Computed values

According to r2SCAN, an O atom (bonded to 2 In and 1 Ga; 3.78 Å from the defect) at an O vacancy (charge 0; the missing O was bonded to 2 In and 1 Ga; nearest metals In at 1.5 Å, In at 1.8 Å, Ga at 1.9 Å, Ga at 3.5 Å and In at 3.6 Å) in amorphous In-Ga oxide (In:Ga = 2:1) (remark: such values missed their lab check; a learned potential made the glass) has a ¹⁷O C_Q of 5.60 MHz and a η_Q of 0.71.
According to rev-vdW-DF2, the reaction Al(CH3)3Cl* + RuCl3* → Al(CH3)2Cl* + Ru(CH3)Cl3* on Ru(0001) (remark: this method missed its lab check; a bond is so stretched that an adsorbate may be little more than its pieces; the barrier may be far too high, as the path may not begin at the reactant's lowest pose; the path may not begin at the reactant's pose; only an estimate, as no saddle converged) has a ΔE‡ from the separately adsorbed reactants of 1.52 eV.
According to r2SCAN, monoclinic (P21/c) ZrO2 with Y on 12.5% of the cation sites, Ge on 6.25% of the cation sites and compensating vacancies on 3.12% of the O sites (stress-free, one quasi-random Zr26Y4Ge2O62 cell) (remark: not checked against measurements) has a shortest lattice parameter of the pseudocubic cell of 5.162 Å, a pseudocubic lattice parameter b_pc, with a_pc ≤ b_pc ≤ c_pc of 5.204 Å and a long-axis lattice parameter of the pseudocubic cell of 5.383 Å.
At the HSE06 on r²SCAN geometries level, the recoil ejection of Br from the surface of initially bare monoclinic HfO2(-111), then modified (O replaced by 2 Br: 0.8 per nm²) (kick along the outward normal to the Br atom, which has 2 Br-Hf bonds to the surface and lies 0.20 Å below the highest atom, 1.31 nm² cell at 0 K) (remark: not checked against measurements) shows a frozen-geometry removal energy E_rem of neutral Br of 5.00 eV.
According to r²SCAN ΔSCF on r²SCAN+rVV10 geometries, a C atom (bonded to 2 C and N) of intact adsorbed aniline on surface of dried amorphous SiO2, with exposed Si atoms under strain and 1.4 free OH per square nanometre (coverage 0.69 per nm²) (remark: its lab check passed, but had no case like this; one small patch, and a learned potential made the glass; the surface is metastable, as it has a lower form) has a C 1s core-level binding energy (CLBE, from the surface's pre-adsorption vacuum level, aligned to one measured peak) of 292.13 eV.
At the r²SCAN+rVV10 level, the etch step *Mo + *OH + HBr(g) → *Mo-Br + H2O(g) (HBr turning OH into H2O; once the site has reacted with 1 HBr) on Mo(110), with half a layer of O in threefold hollows (2×1) (1.12 nm² cell) (remark: not checked against measurements) shows an adsorption energy of the reactant in the initial state, negative when bound of -0.37 eV, a ΔE_rxn (separated reactants → separated products) of -0.68 eV and a minimum ΔE_rxn over the sites sampled (separated reactants → separated products) of -0.82 eV.
At the binary-encounter-Bethe (BEB) theory on Hartree-Fock orbitals with an ωB97M-V threshold level, gaseous HfF4(PMe3) (name: tetrafluoro(trimethylphosphine)hafnium) (remark: not checked against measurements; Hartree-Fock's electronic state may differ from DFT's) shows an electron-impact ionisation rate coefficient for Maxwellian electrons at kT = 2 eV of 1.7e-16 m³/s, an electron-impact ionisation rate coefficient for Maxwellian electrons at kT = 3 eV of 1.7e-15 m³/s, an electron-impact ionisation rate coefficient for Maxwellian electrons at kT = 5 eV of 1.4e-14 m³/s and an electron-impact ionisation rate coefficient for Maxwellian electrons at kT = 10 eV of 9.1e-14 m³/s.
At the B3LYP-D4/C-PCM with no outer waters level, the [In(NH3)3(H2O)3]3+ cation in aqueous media (octahedral, singlet) shows a bond distance d(O–H) for the H with the most positive atomic charge of 0.973 Å, a zero-point energy of 495.6 kJ/mol and a co-ordination number of the indium centre of 6.
According to r2SCAN, W_Zr in m-ZrO2 (net spin 0 μB at charge +2 and 1 μB at charge +1) (remark: the host also self-traps holes; such values missed their lab check) has a 0 K emission peak width (FWHM) for capture of a VBM hole by the +1 charge state of 0.52 eV.
At the ωB97X-D3(BJ) level, gaseous WF5(OH)⁻ (doublet, anion of: pentafluoro(hydroxo)tungsten) shows a maximum Hirshfeld atomic spin population for F of 0.06 and a Hirshfeld spin density on the hydroxide ligand of 0.05.
At the HSE06 level, polar orthorhombic HfO2 whose cation sites are 12.5% Al and 6.25% Si, with 3.12% of the O sites vacant to compensate (stress-free, one quasi-random Hf26Al4Si2O62 cell) (remark: not checked against measurements; the polar phase is strongly distorted) shows an ε_∞ (mean) of 4.12.
According to PBEsol, Nb_Al in fcc Al (remark: this method missed its lab check) has a ΔE_f at a hydrostatic volume change ΔV/V_0 = -1.5% of 4 meV, a ΔE_f at a hydrostatic volume change ΔV/V_0 = +1.5% of 0 meV, a change in defect formation energy at -2% biaxial strain in the (111) plane of 10 meV, a change in defect formation energy at +2% biaxial strain in the (111) plane of 18 meV, a strain-induced shift in formation energy, uniaxial stress along [100], ε = -1% of -3 meV and a strain-induced shift in formation energy, uniaxial stress along [100], ε = +1% of -3 meV.
At the r2SCAN level, an O atom (bonded to 2 In and 2 Zn; to 2 In and 1 Zn without the defect; 3.28 Å from the defect) at an O vacancy holding two H (charge +2; as one H on metal and a hydroxyl; the missing O was bonded to 2 In and 2 Zn; nearest metals Zn at 1.9 Å, Zn at 2.0 Å, In at 2.3 Å, In at 2.7 Å and Ga at 3.5 Å) in InGaZnO4 in a low-density amorphous state at 5.24 g/cm³ (remark: such values missed their lab check; a learned potential made the glass) shows a ¹⁷O C_Q of -1.94 MHz and a η_Q of 0.70.
According to r²SCAN + SOC + Boltzmann transport with a constant mean free path, SnIrLu (P-62m, #189) (r2SCAN structure) (remark: not checked against measurements) has a Δρ_⊥/ρ_0 (orbital, averaged over three axes, Bλ = 100 T·nm) of 1.5 %, a Δρ_⊥/ρ_0 (orbital, averaged over three axes, Bλ = 1000 T·nm) of 33 %, an orbital contribution to the longitudinal magnetoresistance at Bλ = 100 T nm, averaged over x, y and z of 0.68 % and an orbital contribution to the longitudinal magnetoresistance at Bλ = 1000 T nm, averaged over x, y and z of 13 %.
At the ωB97X-D3(BJ) level, gaseous W(NtBu)2(NMe2)2⁺ (doublet, cation of: bis(tert-butylimido)bis(dimethylamido)tungsten (BTBMW)) shows a shortest distance from the central tungsten atom to a ligand nitrogen atom of 1.736 Å, a center-to-ligand d_max(W–N) of 2.046 Å, a smallest N–W–N bond angle of 99 deg and a largest N–W–N bond angle of 115 deg.
At the ωB97M-V/SMD//B3LYP-D4 level, F⁻-induced Ge–Si bond scission in the SiGe model cluster GeF3-SiH3 in water (3 further explicit waters, etchant at 1 mol/L, associative path) (remark: this method missed its lab check) shows an electronic energy change on forming the reactant complex from the isolated reactants of -20.7 kJ/mol, a ΔE_elec of the first intermediate (adduct) vs. separated reactants of -86.1 kJ/mol, an electronic energy of the second transition state (formation of the Ge–O bond) with respect to the isolated reactants of -77.4 kJ/mol, an electronic energy of the addition intermediate Int2 relative to the separated-reactant asymptote of -82.4 kJ/mol, an electronic energy of the third transition state relative to the separated reactants (Ge-Si breaks and 2 H transfers) of 77.0 kJ/mol and an electronic energy change from the isolated reactants to the product complex of -102.3 kJ/mol.
According to LAK, AlCu3 (Pmmn, #59) (with the a axis shorter than b) (remark: not checked against measurements) has a ρλ along the a axis at constant λ of 6.75 ×10⁻¹⁶ Ω m², a resistivity–mean free path product for transport along b, constant-λ approximation of 8.82 ×10⁻¹⁶ Ω m², a resistivity–mean free path product for transport along c, constant-λ approximation of 8.16 ×10⁻¹⁶ Ω m² and a direction-averaged ρ₀λ product (constant mean free path approximation) of 7.81 ×10⁻¹⁶ Ω m².
At the ωB97M-V//PBE0-D3(BJ) level, the gas-phase reaction Al(CH3CH(CH2)CH3)3 → Al(CH3CH(CH2)CH3)2(CH3CHCH2) + CH3 (remark: not checked against measurements) shows a ΔH_r(T = 298 K) of 323.2 kJ/mol.
According to r2SCAN, an In atom (neighbours O at 2.15, 2.18, 2.21, 2.25, 2.25 and 2.25 Å; nearest metal Zn at 2.98 Å; 3.53 Å from the defect) at an O vacancy (charge +1; the missing O was bonded to 2 In and 2 Zn; nearest metals In at 1.8 Å, Zn at 2.0 Å, In at 2.6 Å, Zn at 3.0 Å and Zn at 3.0 Å) in In-Zn-O in the amorphous phase (In:Zn at. ratio 1:2) (remark: a learned potential made the glass; this form is never the stable one in HSE06) has a N_s↑ − N_s↓ in the atom's PAW sphere of -0.001 electrons, a p-projected spin density integrated over the atomic PAW sphere of -0.002 electrons and a d-projected spin population within the atomic PAW sphere of 0.000 electrons.
According to r²SCAN+rVV10//rev-vdW-DF2, Ti(CH3CH(CH3)O)4(ads) on Al3Ti(110) (Al termination) (remark: the same calculation in rev-vdW-DF2 missed its lab check) has an energy of adsorption (negative = exothermic) of -3.49 eV and a formation energy taking Ti(s), CH4(g), H2O(g) and H2(g) as the reference states of 1.60 eV.
At the r2SCAN level, R3m InGaZnO4 with Lu substituted for 6.25% of the Zn atoms (7.7×10²⁰ cm⁻³) (crystal with Ga and Zn in separate layers, periodic array of neutral dopants, at the undoped r2SCAN lattice, no spin-orbit coupling) (remark: the same calculation in HSE06 missed its lab check) shows an ε_F − ε_v of 2.805 eV, an absorption-edge blueshift of 1.064 eV, an electron optical mass of 0.393 m_0 and an intraband plasma frequency of 1.64 eV.
According to r²SCAN-D4//ωB97X-D3(BJ), gaseous CoOCl (name: chlorooxocobalt) (remark: not checked against measurements; the double hybrid and the other functionals disagree; a ground state's spin is unsure) has an adiabatic ionization energy of 10.56 eV.
According to rev-vdW-DF2//r²SCAN+rVV10, BH3 adsorbed on bare α-Al2O3(0001) (coverage 0.73 per nm², intact) (remark: not checked against measurements; counts from the monomer, though the vapour can be largely dimers) has an adsorption energy, defined as E(adsorbate/surface) − E(surface) − E(free adsorbate) of -1.85 eV.
According to vdW-DF2, trimethylaluminum (TMA) adsorbed on clean Ni(111) (coverage 1.20 per nm², intact) (remark: at best metastable, as a reacted form is lower in r2SCAN+rVV10) has a shortest bond from adsorbate C to surface Ni of 2.10 Å.
At the B3LYP-D4/C-PCM with 12 explicit outer waters level, the aqueous [Sn(C6H4O2)(OH)2]²⁻ ion (seesaw, singlet, ligand bound by 2 phenolic O; ligand, in any protonation state: catecholate) shows a mean bond length from Sn to the ligand's phenolic O of 2.332 Å, a d_avg(Sn–OH) of 2.182 Å, a count of donated hydrogen bonds to outer-sphere water of 2 and a n_HB accepted from outer-shell waters of 8.
According to PBE0-D3(BJ)//ωB97X-D3(BJ), the dissociation of an isolated MnO3 molecule into MnO2 and O⁻ upon capture of a free electron (remark: not checked against measurements; the double hybrid and the other functionals disagree) has a 0 K thermochemical limit for the reaction of 2.13 eV.
At the r²SCAN + SOC + Boltzmann transport with a constant mean free path level, KZrS2 (R-3m) (r2SCAN structure) (remark: the same calculation in r2SCAN missed its lab check; the lattice has imaginary phonons at 295 K in one or more functionals; so anisotropic that a polycrystal's value can lie far from the mean) shows a 295 K Hall concentration (unsigned, from the mean Hall coefficient) of 1.77 ×10²² cm⁻³ and a carrier Hall mobility normalised to a mean free path of 1 nm at 295 K of 1.76 cm2/V·s.
At the B2GP-PLYP-D3(BJ)//ωB97X-D3(BJ) level, the process BN(g) + e⁻ → N(g) + B⁺(g) + 2e⁻ (parent molecule: boron mononitride) (remark: not checked against measurements) shows a 0 K thermochemical limit for the reaction of 12.94 eV.
At the rev-vdW-DF2 level, a stack of two oppositely oriented PtSe2 monolayers halfway between the AbC AcB and AbC BaC arrangements (sites lettered from the bottom, anions in capitals, in an applied vertical field D/ε0, positive upward, atoms held fixed) (remark: not checked against measurements) shows an energy at -2 V/nm measured from that of the AbC AcB stacking sequence in the same field of 29.19 meV per unit cell, an energy at -1 V/nm measured from that of the AbC AcB stacking sequence in the same field of 29.84 meV per unit cell, an energy at -0.4 V/nm measured from that of the AbC AcB stacking sequence in the same field of 30.20 meV per unit cell, an energy at 0 V/nm measured from that of the AbC AcB stacking sequence in the same field of 30.43 meV per unit cell, an energy at 0.4 V/nm measured from that of the AbC AcB stacking sequence in the same field of 30.65 meV per unit cell and an energy at 1 V/nm measured from that of the AbC AcB stacking sequence in the same field of 30.96 meV per unit cell.
According to CCSD(T)//ωB97X-D3(BJ), gas-phase negative ion formation via e⁻ + TeHI → TeH⁻ + I (remark: not checked against measurements) has a 0 K thermochemical limit for the reaction of -0.49 eV.
At the r2SCAN level, 3C-SiC:N (F-43m, 1.56% of Si sites, [N] = 7.6×10²⁰ cm⁻³) (periodic array of neutral dopants, at the undoped r2SCAN lattice, site symmetry 3m, no spin-orbit coupling) (remark: not checked against measurements) shows a host-core-aligned shift of the valence band maximum (VBM) with doping of -0.003 eV, a spectral weight retained by the valence band edge of 83 %, a proportion of the VBM wavefunction residing on N of 0.9 %, a VBM spin splitting (minority − majority) of -0.085 eV, an E_C(doped) − E_C(undoped) with the host cores aligned of 0.058 eV and a conduction-band-edge spectral weight after doping of 94 %.
According to HSE06 on r²SCAN+rVV10 geometries, the 180° domain wall on (010) in polar orthorhombic (Pca21) Hf0.5Zr0.5O2 (with the tetragonal pattern kept and the polar layers shifted by half a cell, cations ordered in planes that alternate along c) (remark: not checked against measurements) has a calculated energy band gap (of a single domain, on the supercell's k-mesh) of 5.6 eV, a calculated energy band gap (with the walls, on the supercell's k-mesh) of 5.6 eV, a valence band maximum relative to that of a single domain of 0.05 eV and a CBM shift with respect to the single domain of 0.01 eV.